Within r²SCAN+SOC, a neutral Pd vacancy in Ba4Pd3 (I-43d) (28-atom cell) is found to have a density of electronic states g(E) within roughly 0.4 eV on either side of the Fermi level of 0.591 states/eV per atom.

A silver substitutional on ruthenium in intermetallic YRuGa5 (P4/mmm, no. 123) (1/4 substitution) was studied in r2SCAN, where its substitution energy equals 1.6 eV.

Within rev-vdW-DF2, the (110) surface of Au4Cu (I4/mmm) (8.1 Å film) (remark: doubtful: it includes the strain energy of another functional's geometry) is found to have a surface energy σ of 1.3 J/m^2. Experiment gives Cu0.2Au0.8 (alloy) a mean surface energy of 1.14 J/m² (1123 K).

Within HSE06, mercury lead bromide (HgPb2Br4) (C2/m, no. 12) is found to have a calculated bandgap of 2.1 eV.